DFT results

When an H atom (of a hydroxyl; nearest O at 0.978 and 2.25 Å; its O has Ga at 1.93 Å (which has 4 O), Ga at 1.95 Å (5 O)) at interstitial H (charge +1; as a hydroxyl; nearest metals Ga at 2.4 Å, Ga at 2.5 Å, Zn at 2.7 Å, Ga at 3.0 Å and Ga at 3.1 Å) in non-crystalline InGaZnO4 is calculated with DFT (r2SCAN) (remark: such values missed their lab check, which had only other elements; a learned potential made the glass), the ²H quadrupolar coupling constant (C_Q) is 0.261 MHz and the quadrupole asymmetry parameter η is 0.08.